{"compound": "Zr₃PdC", "space_group": "Cmcm, orthorhombic", "method": "HSE06", "computed band gap [eV]": 0.00}
{"compound": "AgIn₂AsS₂", "space_group": "I4̄m2, tetragonal", "system": "(001)-oriented surface", "method": "the study of adsorption in HSE06+D4 (starting from r2SCAN+rVV10's structures)", "adsorption energy of CO by HSE06+D4 [eV]": -0.19}